Calculated properties

When a Rh substitutional on Si in 4H-silicon carbide (4H, Si(h) site, q = +1) is calculated with r2SCAN + T-matrix (remark: not checked against measurements; the defect's scattering is probably a little low; a weak resonance can come from the cell's size), the frequency of resonant phonon scattering is 4.5 THz.